First-principles data

According to rev-vdW-DF2, the band of the O-H stretch of hydrogen-bonded OH bonded to Si (2 modes per cell) at the reacting site before the step O-Hf(C5H5)(OH)2* + H2O → O-Hf(OH)3* + CpH (earlier: HfCp(NMe2)3 binds at O-H and loses NMe2 as HNMe2, then H2O replaces the grafted group's NMe2 with OH, releasing HNMe2 (twice)) on OH-terminated α-cristobalite SiO$_2$(101) with 4.9 single Si-OH groups per nm² (cell area 1.6 nm²) has an avg. bond length (stretching bonds) of 0.994 Å.